{"formula": "underdense amorphous InGaZnO4 of density 5.53 g/cm³", "case": "O atom (bonded to 1 Ga and 2 Zn; 1.55 Å from the defect) at interstitial H (charge +1; as a hydroxyl; nearest metals Zn at 2.3 Å, Ga at 2.5 Å, In at 2.6 Å, Zn at 2.8 Å and In at 2.9 Å)", "xc": "r2SCAN", "remark": "not checked against measurements; a learned potential made the glass; without the cell's charged background, about 0.2 eV higher per unit of positive charge; with the core hole its sign may differ", "initial-state O 1s core-level shift (CLS) from the mean O binding energy in the defect-free film [eV]": 0.35, "initial-state O 1s core-level binding energy shift relative to the same atom in the defect-free structure [eV]": 0.48}